Calculated properties

rev-vdW-DF2//r2SCAN+rVV10 predicts that the reaction SiHCl3 → SiHCl2* + Cl* (opening one of the surface's Si-Si bonds) on 2×1-reconstructed Si(100) with both atoms of each dimer terminated by one Cl apiece (1.18 nm² cell) (remark: r2SCAN+rVV10 missed its lab check on barriers; a higher saddle may lie on the way; an unconfirmed saddle) has an E_a from the adsorbed state of 3.06 eV and a transition-state energy relative to the separated reactants of 2.81 eV.
rev-vdW-DF2//r2SCAN+rVV10 predicts that the reaction H2S → SH* + H* (dissociative adsorption) on bare α-quartz SiO2(0001), closed by siloxane bridges (1.44 nm² cell) (remark: r2SCAN+rVV10 missed its lab check on barriers; may be largely strain; the products lie above the transition state; the saddle covers only part of the step; the saddle may be that of another motion) has an E_a (from the adsorbed state) of 2.13 eV and a transition-state energy relative to the separated reactants of 1.96 eV.